Crystal  Space group  Method  Result
BiSn₄Te₃  I4/mmm, No. 139  r²SCAN+rVV10  average Bader volume of Bi 35.0 Å3; average Bader volume of Sn 26.3 Å3; average Bader volume of Te 36.8 Å3
Pr₂O₂S (praseodymium oxysulfide)  P3̄m1, No. 164  r²SCAN shifted to the HSE06 gap  long-wavelength limit of the optical refractive index n_∞ 2.18; optical dielectric constant 4.76; refractive index at a wavelength of 589 nm 2.24; long-wavelength Δn 0.001; birefringence at 589 nm 0.000; Abbe number (ν_d) 26
YMg₉Cu₂  I4₁/amd, No. 141  r2SCAN  ε″ (interband, 0.5 eV) 133; ε″ (interband, 0.75 eV) 75; ε″ (interband, 1 eV) 61; ε″ (interband, 1.25 eV) 47; ε″ (interband, 1.5 eV) 29; ε″ (interband, 2 eV) 17
BaZn2(AsO4)2  P21/c  r²SCAN shifted to the HSE06 gap  direct absorption edge (α = 1 μm⁻¹) 5.52 eV; theoretical onset–gap separation (E_onset − E_gap) 0.32 eV; direct absorption edge (α = 10 μm⁻¹) 6.07 eV; α_dir(589 nm) 0.00 per μm; photovoltaic efficiency limit of a 0.5 μm film from direct optical transitions 0.0 %
C₁₀H₁₄N₃NaO₅S  P1̄, No. 2  r²SCAN+rVV10  C44 13.2 GPa; C55 20.8 GPa; C66 11.6 GPa; C14 -5.0 GPa; C15 -8.5 GPa; C16 -4.6 GPa
PO2  P21/m  HSE06  theoretical bandgap energy 6.17 eV
Sr3In2Sn3  Cmcm  r2SCAN  theoretical bandgap energy 0.00 eV
BaMg₂Zr₂O₇  I4/mmm, No. 139  r2SCAN  hull distance 68 meV per atom; E_coh 6.42 eV per atom; theoretical density 5.17 g/cc
Sr2CoCmO6  P-1  r²SCAN+U  energy separation to the next valence band of the same spin 0.33 eV
Tl₂UI₄Br₂  C2/m, No. 12  r²SCAN+U  iodine 5p occupation number per atom 5.2; VBM-referenced center of mass of the occupied I 5p partial DOS -1.35 eV; bromine 4p occupation number per atom 5.3; VBM-referenced center of mass of the occupied Br 4p partial DOS -2.01 eV
K₂Li₂NpS₄  C2/m, No. 12  r2SCAN  average Bader volume of K 21.9 Å3; average Bader volume of Li 3.4 Å3; average Bader volume of Np 19.3 Å3; average Bader volume of S 34.9 Å3
P₂Te₂S₉  Cc, No. 9  r²SCAN with spin–orbit coupling  magnitude of the valence-band spin splitting 0.00 meV; valence-band linear Rashba/Dresselhaus spin-splitting coefficient 0.07 eV Å; CB spin splitting 20 meV; spin-splitting coefficient α for conduction electrons 0.23 eV Å
HfNi₄Zn  F4̄3m, No. 216  r2SCAN  colour parameter L* 78; CIELAB a* 6; b* (CIELAB color) 4; chroma (C*_ab) 7
(H₃O)₂KAlF₆  Pa3̄, No. 205  r2SCAN  pressure derivative of the band gap 128 meV/GPa; theoretical ∂E_g/∂(ln V) -4.52 eV; theoretical change in the smallest direct energy gap per unit volumetric strain -4.44 eV; hydrostatic bulk modulus 35.2 GPa
SrAl₂Cm₂O₇  I4/mmm, No. 139  r2SCAN  total magnetic moment 0.00 μB per formula unit
V₆Ge₂P  P6̄2m, No. 189  r2SCAN  ε″ (interband, 0.5 eV) 41; ε″ (interband, 0.75 eV) 38; ε″ (interband, 1 eV) 29; ε″ (interband, 1.25 eV) 33; ε″ (interband, 1.5 eV) 36; ε″ (interband, 2 eV) 30